DFT results

A surface O atom (bonded to Zn and Ga, and to Zr of the adsorbate; 0.6 Å below the adsorbate-free surface's top heavy atom) beside reacted Zr(NMe2)4 (turned into C8H25N4Zr (with H from the slab, on Ga and O)) on amorphous InGaZnO4 with 6.9 OH groups/nm² (coverage 0.86 per nm²) was studied in HSE06 ΔSCF on r2SCAN+rVV10 geometries (remark: its lab check passed, but had no case like this; one small patch, and a learned potential made the glass; the surface is metastable, as it has a lower form; other products may be lower), where its O 1s BE (vs. E_vac of the adsorbate-free surface, one-point calibration to experiment) equals 534.46 eV and its oxygen 1s core-electron binding energy shift (ΔCEBE) from the same level in the substrate equals -0.07 eV. A surface O atom (bonded to 3 Hf, and to Si of the adsorbate; 0.9 Å below the adsorbate-free surface's top heavy atom) beside reacted Si2Cl6 (split into Cl5Si2 (on Hf and O) and Cl (on Hf)) on hydroxylated monoclinic HfO2(-111) surface (2.3 terminal OH/nm², 2.3 bridging OH/nm²) (coverage 0.76 per nm²) was studied in r2SCAN ΔSCF on r2SCAN+rVV10 geometries (remark: its lab check passed, but had no case like this; other products may be lower), where its O 1s BE (vs. E_vac of the adsorbate-free surface, one-point calibration to experiment) equals 535.97 eV, its oxygen 1s core-electron binding energy shift (ΔCEBE) from the same level in the substrate equals 0.76 eV, its ΔBE_initial(O 1s) vs. substrate peak equals 0.66 eV and its O 1s final-state shift vs. the substrate line equals 0.10 eV. Within HSE06 ΔSCF on r2SCAN+rVV10 geometries, a surface O atom (bonded to H and Si, and to Hf of the adsorbate; level with the adsorbate-free surface's top heavy atom) beside the adsorbed product of the step O-Hf(OMe)3* → O-HfH(OMe)2* + H2C=O (earlier: Hf(OMe)4 monomer binds at O-H and loses OMe as MeOH) on α-cristobalite SiO2(101) with 4.9 single silanols per nm² (coverage 0.61 per nm²) (remark: its lab check passed, but had no case like this; the product may have lower forms) is found to have an O 1s BE (vs. E_vac of the adsorbate-free surface, one-point calibration to experiment) of 539.66 eV and an oxygen 1s core-electron binding energy shift (ΔCEBE) from the same level in the substrate of 1.71 eV. Within HSE06 ΔSCF on r2SCAN+rVV10 geometries, an O atom (bonded to 3 Ge of the surface) of reacted O2 (split into 2 × O (on Ge)) on bare Ge(100), with buckled dimers (p(2×2)) (coverage 0.78 per nm²) (remark: other products may be lower) is found to have an O 1s BE (vs. E_vac of the adsorbate-free surface, one-point calibration to experiment) of 535.41 eV. Within RPBE ΔSCF on r2SCAN+rVV10 geometries, an O atom (in OH; bonded to H, and to Si of the surface; accepting an H bond from O) of reacted H2O2 (split into 2 × OH (on Si)) on clean NiSi(010) surface (indexed in Pnma with b as the shortest axis) (coverage 0.89 per nm²) (remark: its lab check passed, but had no case like this; the thin slab distorts; the surface is metastable, as it has a lower form; other products may be lower) is found to have an E_B(O 1s) (E_F = 0, calibrated to one experimental line) of 531.98 eV. Within PBEsol ΔSCF on r2SCAN+rVV10 geometries, an O atom (bonded to O and Al of the surface) of adsorbed atomic O on amorphous Al2O3 surface at a coverage of 7.2 F atoms per nm² (coverage 0.90 per nm²) (remark: its lab check passed, but had no case like this; one small patch, and a learned potential made the glass; the surface is metastable, as it has a lower form; a bond of the surface opens; less sure, as electrons probably drifted into a level that the hole pulls down) is found to have an O 1s BE (vs. E_vac of the adsorbate-free surface, one-point calibration to experiment) of 538.70 eV and an oxygen 1s core-electron binding energy shift (ΔCEBE) from the same level in the substrate of 0.96 eV. Within PBEsol ΔSCF on r2SCAN+rVV10 geometries, an O atom (bonded to H and C) of gaseous methanol (MeOH) (isolated molecule) is found to have an O 1s BE (vs. E_vac, one-point calibration to experiment) of 539.18 eV and a shift in O 1s core ionisation energy relative to oxygen attached to 2 H in H2O gas of -0.72 eV. An O atom (in CHO; bonded to C, and to Si of the surface) of reacted HCOOH (split into OH (on Si) and CHO (on Co and Si)) on CoSi2(111) (bare, Si-Co-Si termination) (coverage 0.91 per nm²) was studied in RPBE ΔSCF on r2SCAN+rVV10 geometries (remark: its lab check passed, but had no case like this; other products may be lower), where its E_B(O 1s) (E_F = 0, calibrated to one experimental line) equals 531.71 eV. Within r2SCAN ΔSCF on r2SCAN+rVV10 geometries, an O atom (in C4H13N2OZr; bonded to H and Zr, and to Zr of the surface) of the adsorbed product of the step O-Zr(NMe2)3* + H2O → O-Zr(NMe2)2(OH)* + HNMe2 (earlier: Zr(NMe2)4 binds at O-H and loses NMe2 as HNMe2) on hydroxylated monoclinic ZrO2(-111), with 4.5 bridging OH per nm² (coverage 0.75 per nm²) (remark: its lab check passed, but had no case like this; the product may have lower forms) is found to have an O 1s BE (vs. E_vac of the adsorbate-free surface, one-point calibration to experiment) of 536.70 eV, an oxygen 1s core-electron binding energy shift (ΔCEBE) from the same level in the substrate of 2.04 eV, a ΔBE_initial(O 1s) vs. substrate peak of 0.93 eV and an O 1s final-state shift vs. the substrate line of 1.11 eV. Within RPBE ΔSCF on r2SCAN+rVV10 geometries, an O atom (in CH3O2S; bonded to S, and to Ti of the surface; one of 2 alike) of reacted MeSO3H (split into CH3O2S (on Ti) and OH (on Ti)) on pristine TiN (100) facet (coverage 0.86 per nm²) (remark: its lab check passed, but had no case like this; other products may be lower) is found to have an E_B(O 1s) (E_F = 0, calibrated to one experimental line) of 532.05 eV. Within RPBE ΔSCF on r2SCAN+rVV10 geometries, a surface O atom (bonded to 3 Ru, and to Ta of the adsorbate; 0.1 Å above the adsorbate-free surface's top heavy atom) beside intact adsorbed TaCl5 on Ru(0001), with a quarter layer of O in hcp hollows (2×2) (coverage 0.99 per nm²) (remark: its lab check passed, but had no case like this) is found to have an E_B(O 1s) (E_F = 0, calibrated to one experimental line) of 531.06 eV. Within r2SCAN ΔSCF on HSE06 geometries, the mean line of the regular O atoms inside the amorphous HfO2 in a stack of a-La2O3/a-HfO2 stack (remark: one small model of the interface; includes this model's interface dipole) is found to have an O 1s core level to amorphous La2O3 VBM energy separation (calibrated to one measured peak) of 528.81 eV. An O atom (in C4H12HfO4; bonded to C and Hf; one of 2 alike) of reacted Hf(OMe)4 (turned into C4H12Cl2HfO4 (with Cl2 from the slab, on Si)) on Si(100)-(2×1), with one Cl on each dimer atom (coverage 0.85 per nm²) was studied in HSE06 ΔSCF on r2SCAN+rVV10 geometries (remark: its lab check passed, but had no case like this; other products may be lower), where its O 1s BE (vs. E_vac of the adsorbate-free surface, one-point calibration to experiment) equals 536.54 eV. An O atom (bonded to O, and to 2 Ir of the surface) of intact adsorbed O2 on (2×2)-O_fcc/Ir(111) at θ_O = 0.25 (coverage 0.98 per nm²) was studied in r2SCAN ΔSCF on r2SCAN+rVV10 geometries, where its E_B(O 1s) (E_F = 0, calibrated to one experimental line) equals 531.25 eV. Within PBEsol ΔSCF on r2SCAN+rVV10 geometries, an O atom (bonded to C and Hf; accepting an H bond from N; one of 4 alike) of intact adsorbed Hf(OiPr)4 on NH2/NH-terminated β-Si3N4(0001) with 6.0 NH2 nm⁻² and 6.0 NH nm⁻² (coverage 0.67 per nm²) (remark: its lab check passed, but had no case like this) is found to have an O 1s BE (vs. E_vac of the adsorbate-free surface, one-point calibration to experiment) of 535.06 eV. An O atom (bonded to 2 Ta at 2.01 to 2.09 Å and 1 Hf at 2.14 Å; 1.7 Å into the amorphous HfO2 from the electrode's outer plane) in a stack of TaN(001)/a-HfO2/TaN(001) MIM structure with 4.8 added oxygen atoms per nm² was studied in PBEsol ΔSCF on r2SCAN geometries (remark: atoms' shifts narrowly missed their lab check; one small model of the interface; the stack has a lower, rebuilt form; the oxide's binding energies are probably too high), where its E_B(O 1s) relative to E_F, calibrated to one measured peak equals 530.81 eV.